amorphous Ga-Zn-O with Ga:Zn = 1:1, O atom (bonded to 1 Ga and 2 Zn; 3.14 Å from the defect) at an O vacancy with one H 4.0 Å away (charge -1; as H on metal; the missing O was bonded to 2 Ga and 2 Zn; the metals nearest to the vacant site are Ga at 1.3 Å, Zn at 1.8 Å, Zn at 2.1 Å, Zn at 3.2 Å and Zn at 3.4 Å); LAK on r²SCAN geometries (remark: such values missed their lab check; a learned potential made the glass; metals trap two of the electrons); ¹⁷O quadrupolar coupling constant C_Q 4.52 MHz
amorphous InGaZnO_x (In/Ga/Zn molar ratio 1/2/1), O atom (bonded to 2 In and 1 Ga; 3.48 Å from the defect) at interstitial H (charge -1; as H on metal; nearest metals Zn at 1.6 Å, Zn at 1.8 Å, Zn at 2.9 Å, In at 3.3 Å and Ga at 3.5 Å); HSE06 on r²SCAN geometries (remark: such values missed their lab check; a learned potential made the glass; usually not the lowest form at this charge; includes a lasting rearrangement of the glass); ¹⁷O quadrupolar coupling constant C_Q 5.66 MHz
amorphous In-Ga-O with In:Ga = 1:1, O atom (bonded to 3 In and 1 Ga; 2.77 Å from the defect) at an O vacancy with one H 3.0 Å away (charge +1; as H on metal; the missing O was bonded to 2 In and 2 Ga; the metals nearest to the vacant site are In at 2.2 Å, Ga at 2.4 Å, Ga at 2.4 Å, In at 2.8 Å and Ga at 3.4 Å); LAK on r²SCAN geometries (remark: such values missed their lab check; a learned potential made the glass); ¹⁷O quadrupolar coupling constant C_Q 2.23 MHz
amorphous Ga-Zn-O with Ga:Zn = 1:2, O atom (bonded to 2 Ga and 1 Zn; 3.92 Å from the defect) at interstitial H (charge -1; as a hydroxyl; nearest metals Zn at 2.4 Å, Zn at 2.5 Å, Zn at 2.6 Å, Zn at 2.6 Å and Ga at 3.2 Å); HSE06 on r²SCAN geometries (remark: such values missed their lab check; a learned potential made the glass; metals trap two of the electrons, and in HSE06 such forms are almost never as stable as charge +1; includes a lasting rearrangement of the glass); ¹⁷O quadrupolar coupling constant C_Q 5.93 MHz